Calculated properties

Within PET-OMAD-S (machine-learned potential), IrW [No. 123] is found to have an elastic tensor component C44 of 214.1 GPa, an isotropic Poisson ratio (VRH) of 0.270, a longitudinal wave velocity of the polycrystalline aggregate of 5.213 km s⁻¹, a transverse sound velocity v_t of the polycrystalline aggregate of 2.926 km s⁻¹ and a Debye temperature from elastic constants of 395.4 K.